DFT results

gas-phase protolysis Rh(C2H4)2(acac) + HI → Rh(C2H4)2I + Hacac, Hacac: acetylacetone (enol), acac: acetylacetonate / ωB97X-D3(BJ) / Rh-I distance (new bond, first product) 2.56 Å / Mayer bond order of the first product's new rhodium–iodine bond 0.90 / q_Hirshfeld(Rh) in product 1 0.33 e / H-O distance (new bond, second product) 1.01 Å / Mayer bond order of the second product's new hydrogen–oxygen bond 0.86
amorphous Ta2O5 with 4.7 OH per nm², surface Ta atom (bonded to 5 O, and to O of the adsorbate; 3.8 Å below the adsorbate-free surface's top heavy atom) beside intact adsorbed MeOH, coverage 0.79 per nm² / HSE06 ΔSCF on r2SCAN+rVV10 geometries (remark: its lab check passed, but had no case like this; one small patch, and a learned potential made the glass; the surface is metastable, as it has a lower form; its calibration, in a metal, may not carry over; less sure for a transition metal in a compound) / Ta 4f7/2 binding energy (referenced to the vacuum level of the adsorbate-free surface, calibrated to one measured line) 30.95 eV
single tungsten atom on the (0001) face of osmium / GGA-PBEsol (remark: the same calculation in r2SCAN+rVV10 missed its lab check on metal adatoms) / Ead, free-atom reference (negative for exothermic adsorption) -7.780 eV
La₂O₃(0001) (hexagonal phase, clean surface), surface O atom (bonded to 3 La, and to Si of the adsorbate; 0.5 Å above the adsorbate-free surface's top heavy atom) beside reacted Si2H6 (split into SiH3 (on O) and SiH3 (on La)), adsorbate coverage of 0.83 per nm² / r2SCAN ΔSCF on r2SCAN+rVV10 geometries (remark: its lab check passed, but had no case like this; other products may be lower; a little less sure, as it converged slowly) / O 1s binding energy (referenced to the vacuum level of the adsorbate-free surface, calibrated to one measured line) 535.45 eV
Ti5Si3 in P63/mcm, K migration by the vacancy mechanism, on Ti's site, paired with a vacancy of Ti / PBEsol on r2SCAN geometries (remark: the same calculation in r2SCAN missed its lab check) / Ea for diffusion at constant cv 2.36 eV
added oxygen atom in amorphous Ni₅₀Zr₅₀, in one cell, at the highest saddle of the easiest endless path, with nearby atoms Ni 1.92, Zr 2.05, Zr 2.09, Zr 2.45 Å away / r²SCAN (remark: a learned potential made the glass) / O imaginary frequency, lowest of 3 modes, frozen-host approximation 144 cm^-1 / middle of the three O normal-mode frequencies in a rigid host 390 cm^-1 / highest of the three O vibrational frequencies with host atoms fixed 544 cm^-1
MgO(100) (clean surface), C atom (bonded to N and 3 C; one of 2 alike) of intact adsorbed W(NtBu)2(NMe2)2, adsorbate coverage of 0.57 per nm² / r2SCAN ΔSCF on r2SCAN+rVV10 geometries (remark: not checked against measurements) / core-level C 1s binding-energy shift (relative to C bonded to N and 3 C in gaseous W(NtBu)2(NMe2)2) -0.27 eV / initial-state part of the C 1s shift (relative to C bonded to N and 3 C in gaseous W(NtBu)2(NMe2)2) 0.36 eV / final-state (screening) part of the C 1s shift (relative to C bonded to N and 3 C in gaseous W(NtBu)2(NMe2)2) -0.63 eV
WO₂Cl₂ + SiF₄ → WO₂ClF + SiClF₃ (gas-phase ligand exchange) / PBE0-D3(BJ)//ωB97X-D3(BJ) (remark: not checked against measurements) / ΔH‡ (298 K, singlet path, vs. separated reactants) 102.2 kJ mol⁻¹
amorphous In-Zn-O with In:Zn = 1:3, In atom (bonded to 5 O at 2.09 to 2.20 Å), defect-free, melt-quenched sample 7 / r2SCAN with semicore states (remark: such values missed their lab check, which had only other elements; a learned potential made the glass) / ¹¹⁵In quadrupolar coupling constant C_Q -144 MHz
reaction Ru(cymene)(tmm)* + O* → Ru(CH2C(CH)CH2)(cymene)* + OH* on Ru(0001) precovered with 5.0 O per nm², 1.59 nm² cell, cymene: p-cymene, tmm: trimethylenemethane / harmonic transition-state theory on rev-vdW-DF2 (remark: this method missed its lab check on clean surfaces' barriers; may be too fast, as any rise to the separated fragments isn't counted) / 200 °C forward rate constant per site at unit coverages, log10(k/s⁻¹) 5.6 / 300 °C forward rate constant per site at unit coverages, log10(k/s⁻¹) 7.1 / 400 °C forward rate constant per site at unit coverages, log10(k/s⁻¹) 8.1
CoSi₂(111) (bare, Si-Co-Si termination), surface Si atom (bonded to 3 Co and 3 Si, and to Sn of the adsorbate; 0.1 Å below the adsorbate-free surface's top heavy atom) beside intact adsorbed SnCl4, adsorbate coverage of 0.91 per nm² / r2SCAN on r2SCAN+rVV10 geometries (remark: partly dissociated, with a bond stretched by over 18%; at best metastable, as a reacted form is lower) / ground-state QTAIM charge of Si 0.42 e / final-state partial charge on Si from Bader analysis, including the charge of the core hole -0.54 e
monoclinic HfO₂, Sn(Hf)–N(O) complex, charge +2, spin 1/2, on the O site with 3 Hf at a mean 2.08 Å, about C1 symmetry, nucleus: Hf with 7 O at 2.03 to 2.25 Å, 3.08 Å from the atom with the most spin / r2SCAN on HSE06 geometries (remark: the isotropic part lacks core polarization) / A_iso(¹⁷⁷Hf) 26.6 MHz / ¹⁷⁷Hf dipolar HFC A_dip (A∥ = A_iso + 2A_dip) 2.61 MHz